Calculated properties

Crystal & System & Functional & Remark & Stable charge with the Fermi level at the VBM of GaN [e] & Stable charge with the Fermi level at the CBM of GaN [e] \\
\hline
O vacancy near the interface of SiO$_{2}$ deposited on the polar faces of GaN & 5.8 Å into the amorphous SiO2 from interface 1, the Ga face, (0001), of GaN against SiO2, at a site bonded to 2 Si & TASK & one site in one model; shallow levels aren't counted & 2 & 0.00 \\